DFT results

Crystal & Space group & System & Functional & Result \\
\hline
cobalt (Co) & - & (111) thin film, t ≈ 8 Å, outermost Co atoms replaced with Pt & PBE & net magnetic moment 1.0 μB/atom \\
GeTe & Cm & neutral Te vacancy, under -1.6% of biaxial strain in the (10-10) plane, 32-atom cell, Ge-rich & LDA & formation energy 2.3 eV \\
Ta2WN3 & P-62m & (10-10) surface, 17.9 Å film & PET-MAD-S 1.6 (machine-learned potential) & surface energy 3.0 J/m2 \\
(100) Pb2SSe surface & P4/nmm & film 8.6 angstroms in thickness & r²SCAN & mean distance to the nearest neighbour 2.796 Å; distance between the film's outermost nuclei 6.557 Å; shortest distance between two atoms 2.746 Å \\